methylated amorphous SiO2 (a model of SiOCH), with 2.8 Si-CH3 and 1.4 OH per nm², reaction O-H* + MoO2Br2 → O-MoO2Br* + HBr, 1.45 nm² cell, gas at 10 Pa
functional: transition-state theory on optB88-vdW//r²SCAN+rVV10
remark: not checked against measurements; one patch of a glass that a learned potential made; the slab may have a lower form
Arrhenius desorption energy E_des of the gaseous product, T = 250 °C: 0.29 eV
log10 k_des (k_des in s⁻¹) for the gaseous product at 250 °C: 11.9

β-Si3N4(0001) with 6.0 OH and 6.0 NH per nm², carrying the product of Ru(dmbd)(CO)3 → Ru(dmbd)(CO)2* + CO, reaction Ru(dmbd)(CO)2* + H2 → Ru(dmbd)(CO)2(H2) (which leaves the surface), 1.50 nm² cell, gas at 10 Pa
functional: transition-state theory on HSE06-D3(BJ)//r²SCAN+rVV10
remark: not checked against measurements; the slab has a lower form
Arrhenius desorption energy E_des of the gaseous product, T = 250 °C: 0.48 eV
log10 k_des (k_des in s⁻¹) for the gaseous product at 250 °C: 12.8